Calculated properties

tetragonal hafnium(IV) oxide (HfO$_2$) [#137], -3% biaxial strain in the (110) plane by DFT-PBEsol (remark: without LO-TO splitting) => top optical phonon 714 cm-1; vs experiment: unstrained HfO2 (monoclinic, P21/c): highest zone-centre phonon = 774 cm⁻¹ (highest Raman-active mode, Raman spectroscopy)